According to HSE06-D3(BJ)//r2SCAN+rVV10, the reaction N-H* + TiF4 → N-TiF3* + HF (first ligand exchange) on β-phase Si3N4(0001) at coverages of 6.0 NH2 nm⁻² and 6.0 NH nm⁻² (slab area 1.50 nm² per cell) has a lowest unoccupied level of the slab (after the step, with any gaseous product gone, relative to vacuum) of -2.37 eV.
According to HSE06-D3(BJ)//r2SCAN+rVV10, the reaction O-H* + BH3 → O-BH2* + H2 (first ligand exchange) on (101)-oriented alpha-cristobalite SiO2 with a silanol number of 4.9 OH/nm2 (all single silanols) (slab area 1.63 nm² per cell) has a lowest unoccupied level of the slab (after the step, with any gaseous product gone, relative to vacuum) of -1.40 eV.
At the HSE06-D3(BJ)//r2SCAN+rVV10 level, the reaction O-H* + GaMe3 → O-GaMe2* + CH4 (first ligand exchange) on hydroxylated α-phase Al2O3(0001) at 5.1 terminal plus 5.1 bridging OH per nm² (slab area 1.37 nm² per cell) shows a lowest unoccupied level of the slab (after the step, with any gaseous product gone, relative to vacuum) of -1.30 eV.
According to HSE06-D3(BJ)//r2SCAN+rVV10, the etch step (*Si)3CH + CF3(g) → (*Si)3C• + CHF3(g) (CF3• taking H) on 4H-SiC(000-1), with one H on each top C atom (0.98 nm² cell) (remark: on the hexagonally stacked one of this polytype's two terraces) has a lowest unoccupied level of the slab (after the step, with any gaseous product gone, relative to vacuum) of -2.71 eV.
At the r2SCAN+rVV10 level, the reaction SiH2Cl2(g) + H* → SiH2Cl* + HCl(g) (exchange with a surface group; the molecule's Cl atom bonds to the surface group's H atom, and the rest of the molecule stays on the surface) at a surface N atom on AlN (000-1) surface, H-covered (top layer 75% H-covered, surface cell of 1.00 nm²) (remark: its k-points omit Γ, so the gap may be too wide) shows a lowest unoccupied level of the slab (after the step, with any gaseous product gone, relative to vacuum) of -0.91 eV.
At the HSE06-D3(BJ)//r2SCAN+rVV10 level, the reaction O-H* + O-Mg(C5H5)* → (O)2Mg* + CpH (later ligand exchange; following O-H* + MgCp2 → O-Mg(C5H5)* + CpH; the grafted Mg is bonded to two O and one OH of the surface) on hydroxylated m-HfO2(001) with 7.6 bridging OH per nm² (slab area 1.06 nm² per cell) shows a lowest unoccupied level of the slab (after the step, with any gaseous product gone, relative to vacuum) of -2.12 eV.
At the r2SCAN+rVV10 level, the etch step (*Si)GeCl3 + HF(g) + H2O(g) → *SiH + GeCl3F(g) + H2O(g) (HF breaking the last Ge-Si back bond, with H2O as the proton's relay) on H-terminated Si(111) (one H per surface Si atom) (supercell cross-section 1.15 nm²) (remark: its k-points omit Γ, so the gap may be too wide) shows a lowest unoccupied level of the slab (after the step, with any gaseous product gone, relative to vacuum) of -3.62 eV.